{"compound": "monoclinic HfO2", "space_group": "P21/c", "system": "N on O's site next to Ta on Hf's site, charge +1, spin 1/2, on the O site with 3 Hf at a mean 2.08 Å, about C1 symmetry, nucleus: Hf with 6 O at 2.05 to 2.24 Å and 1 N at 2.16 Å, 2.16 Å from the atom with the most spin", "method": "HSE06", "remark": "hardly checked against measurements for such a metal; this charge is never the stable one; the isotropic part lacks core polarization", "¹⁷⁷Hf Fermi contact hyperfine interaction [MHz]": -19.4, "¹⁷⁷Hf dipolar HFC A_dip (A∥ = A_iso + 2A_dip) [MHz]": 1.24}
{"compound": "ordered Hf0.5Zr0.5O2", "space_group": "Pc", "system": "W_Hf–F_O complex, polar orthorhombic phase, Hf and Zr in alternate (001) planes, charge 0, spin 3/2, on the O site with 2 Hf and 1 Zr at a mean 2.11 Å, about C1 symmetry, nucleus: Hf with 7 O at 2.04 to 2.23 Å, 3.33 Å from the atom with the most spin", "method": "DD-PBE0 on HSE06 geometries", "remark": "hardly checked against measurements for such a metal; the isotropic part lacks core polarization", "¹⁷⁷Hf Fermi contact hyperfine interaction [MHz]": 5.48, "¹⁷⁷Hf dipolar HFC A_dip (A∥ = A_iso + 2A_dip) [MHz]": 0.23}
{"compound": "HfSiO4 (hafnium(IV) silicate)", "space_group": "I41/amd", "system": "N_O–B_Si complex, charge -1, spin 1/2, about Cs symmetry, nucleus: Hf with 7 O at 2.11 to 2.36 Å and 1 N at 2.24 Å, 2.24 Å from the atom with the most spin", "method": "PBEsol on HSE06 geometries", "remark": "the isotropic part lacks core polarization", "¹⁷⁷Hf Fermi contact hyperfine interaction [MHz]": -18.7, "¹⁷⁷Hf dipolar HFC A_dip (A∥ = A_iso + 2A_dip) [MHz]": -0.47}